Computed values

According to r2SCAN, the (21-31) surface plane of Li-La-Mg compound LiLa2Mg16 (R3m) has a surface energy γ of 0.89 J/m^2. According to r2SCAN, AgAsS (Pnma) has a shear modulus μ of 13 GPa and a Young's modulus of 36 GPa. According to r2SCAN, Ba4SrRh2Pd2Ge4H5F (Imm2) has a shear modulus μ of 25 GPa and a Young's modulus of 65 GPa. At the r2SCAN level, the Ca-Ga-Sn compound Ca4GaSn3 (Pmm2) shows a net magnetization of 0.00 μ_B/atom.